formula & space group & theory & lattice constant a [Å] & unit cell dimension b [Å] & unit cell dimension c [Å] \\
\hline
Na5VO4 & Pmmn & PBE+U & 7.311 & 7.521 & 5.470 \\